Simulation summary

formula & space group & theory & result \\
\hline
W2O3(PO4)2 & P21/m & DFT (r2SCAN) & K/μ 1.35; longitudinal sound velocity 4.92 km/s; shear wave velocity 3.00 km/s; average sound speed v_avg 3.31 km/s; Debye temperature 421 K; minimum phonon thermal conductivity 1.1 W/mK \\
Ta2NbO7F & Cmmm & r²SCAN with spin–orbit coupling & valence-band spin splitting Δv 0.00 meV; valence-band linear Rashba/Dresselhaus spin-splitting coefficient 0.00 eV Å; magnitude of the conduction-band spin splitting 0.00 meV; k-linear conduction-band spin-splitting coefficient 0.00 eV Å \\
FeCo3 & I4/mmm & DFT (r2SCAN) & formation energy -0.01 eV atom⁻¹ \\
Br5 Rh1 Y4 & #12 & r²SCAN+rVV10 & ⟨q_Bader⟩(Y) 1.71 e; ⟨q_Bader⟩(Rh) -2.86 e; ⟨q_Bader⟩(Br) -0.80 e \\
Mg3 Pd1 Zn8 & #160 & DFT (r2SCAN) & stiffness matrix element C11 160 GPa; stiffness matrix element C12 57.2 GPa; stiffness matrix element C13 49.4 GPa; stiffness matrix element C33 166 GPa; stiffness matrix element C44 49.1 GPa; stiffness matrix element C14 -9.2 GPa \\
Ge1 Ni2 Sr1 & #59 & DFT (r2SCAN) & shear modulus of elasticity 30.8 GPa; elastic modulus 80.9 GPa; Poisson's ratio σ 0.31; volumetric mass density 6.05 g cm⁻³; bulk modulus of elasticity 70.4 GPa; A^U 2.1 \\
Cu1 Ni4 Zr1 & #216 & DFT (r2SCAN) & ratio of absorption cross-section to particle volume for a small sphere suspended in water at wavelengths of 400 to 700 nm 16 μm²/μm³; ratio of absorption cross-section to particle volume for a small sphere suspended in water at wavelengths of 700 to 1350 nm 3.3 μm²/μm³ \\
Np1 O6 Ra2 Sc1 & #225 & r²SCAN+U & formation energy -3.42 eV atom⁻¹ \\
Al1 Mo4 W1 & #12 & DFT (r2SCAN) & mean interband ε″ (800–2500 nm) 51 \\
In2 Pt3 Zn1 Zr3 & #38 & DFT (r2SCAN) & ρλ along the worst axis 134 ×10⁻¹⁶ Ω m² \\
In1 La2 O6 Pd1 & #14 & DFT (r2SCAN) & hydrostatic pressure coefficient of the energy gap -10.0 meV/GPa; calculated band gap volume deformation potential 1.56 eV; calculated direct-gap volume deformation potential aV 1.07 eV; logarithmic volume derivative of the magnetic moment 0.26; bulk modulus of elasticity 155 GPa \\
ZnSnSi2O6 & C2/c & r²SCAN shifted to the HSE06 gap & RI at 589 nm (along b) 1.82; refractive index at 589 nm for light polarized almost perpendicular to the bc plane 1.86; refractive index at 10° from [001] at a wavelength of 589 nm 1.93 \\
Au4 In2 K1 & #140 & DFT (r2SCAN) & L* value 80; a* -2; b* 3; CIE 1976 a,b chroma 3 \\
Ag1 Cs1 Pa1 Se3 & #63 & r²SCAN+rVV10 & modulus of the Pa atomic spin moment with SO coupling 0.91 μ_B \\
Fe2 Ni9 Sb1 & #123 & DFT (r2SCAN) & number of 5p electrons per antimony atom in filled states 3.6; occupied Sb 5p band center relative to the Fermi level -5.47 eV \\
Co5 La1 P2 & #71 & DFT (r2SCAN) & Re εr at 633 nm wavelength -3.1; dielectric loss factor ε″ at 633 nm wavelength 21 \\
Cu2 F6 Mg1 & #58 & r²SCAN+U & nearest-neighbour Cu–F distance 1.89 angstrom; nearest-neighbour Mg–F distance 1.97 angstrom \\
Mn1 Rh4 Sn3 Sr2 & #115 & DFT (r2SCAN) & unscreened plasma frequency 2.72 eV; Fermi-surface rms average of vF 3.84 ×10⁵ m/s; bulk resistivity × electron mean free path 27.6 ×10⁻¹⁶ Ω m²; lowest Drude plasma frequency 2.69 eV; largest principal plasma frequency 2.73 eV; ρ0λ along the best axis 27.1 ×10⁻¹⁶ Ω m² \\
Fe1 Ir1 Ru1 Ta1 & #47 & DFT (r2SCAN) & Ta 5d contribution to N(EF) in states per eV per Ta atom 0.34; Fe 3d contribution to N(EF) in states per eV per Fe atom 0.89; Ru 4d contribution to N(EF) in states per eV per Ru atom 0.55; Ir 5d contribution to N(EF) in states per eV per Ir atom 0.32 \\
Ge2 In2 Sr1 & #164 & DFT (r2SCAN) & L* value 77; a* 1; b* -6; CIE 1976 a,b chroma 7 \\
Au1 Sc1 Te2 & #38 & r²SCAN+rVV10 & position of the reflectivity dip 400 nm; reflectance at the dip 42 % \\
Ba3 Cr1 O9 Sn2 & #12 & r²SCAN+U & ⟨q_Bader⟩(Ba) 1.58 e; ⟨q_Bader⟩(Cr) 2.10 e; ⟨q_Bader⟩(Sn) 2.57 e; ⟨q_Bader⟩(O) -1.33 e \\
In3 La3 Pt1 Rh2 & #189 & DFT (r2SCAN) & La-site Vzz 7.35 ×10²¹ V/m²; asymmetry parameter of the electric field gradient at La 0.37; magnitude of the La quadrupole coupling constant 36.6 MHz; position of the highest-frequency peak in the lanthanum NQR spectrum 7.74 MHz; Rh-site Vzz 12.7 ×10²¹ V/m²; asymmetry parameter of the electric field gradient at Rh 0.00 \\
B4 Pu1 & #127 & DFT (r2SCAN) & ⟨q_Bader⟩(Pu) 1.54 e; ⟨q_Bader⟩(B) -0.39 e \\
Ag1 B3 O5 & #33 & DFT (r2SCAN) & electron density-of-states effective mass 0.92 m0; effective DOS Nc (T = 300 K) 2.2e+19 cm⁻³; E_CB2 − E_CB1 0.28 eV; effective mass (holes) 11 m0; density of states effective mass of holes 17 m0; effective density of states for holes at T = 300 K 1.7e+21 cm⁻³ \\
Al1 Cu3 La4 & #25 & DFT (r2SCAN) & ⟨q_Bader⟩(La) 1.07 e; ⟨q_Bader⟩(Cu) -1.17 e; ⟨q_Bader⟩(Al) -0.76 e \\
Ga3 Pt4 Sb1 Sr2 & #115 & DFT (r2SCAN) & formation energy -0.91 eV atom⁻¹ \\
Ag1 Ba1 Ca1 F7 & #14 & DFT (r2SCAN) & Ag-site Vzz -3.41 ×10²¹ V/m²; asymmetry parameter of the electric field gradient at Ag 0.13; Ba-site Vzz 5.75 ×10²¹ V/m²; asymmetry parameter of the electric field gradient at Ba 0.57; magnitude of the Ba quadrupole coupling constant 32.8 MHz; position of the highest-frequency peak in the barium NQR spectrum 17.3 MHz \\
Hf1 Ru1 Te1 & #216 & DFT (r2SCAN) & r2SCAN Eg w/o SOC 0.49 eV \\
CrFe2Pt & P4/mmm & DFT (r2SCAN) & modulus of the Cr atomic spin moment with SO coupling 3.20 μ_B; modulus of the Fe atomic spin moment with SO coupling 2.79 μ_B; total ms (with SOC) 1.94 μB per formula unit \\
jacutingaite (HgPt2Se3) & - & DFT (r2SCAN) & ratio of absorption cross-section to particle volume for a small sphere suspended in water at wavelengths of 400 to 700 nm 13 μm²/μm³; ratio of absorption cross-section to particle volume for a small sphere suspended in water at wavelengths of 700 to 1350 nm 5.6 μm²/μm³ \\
Cr2 F8 Mo1 & #12 & r²SCAN+U & nearest-neighbour Cr–F distance 1.91 angstrom; nearest-neighbour Mo–F distance 2.05 angstrom \\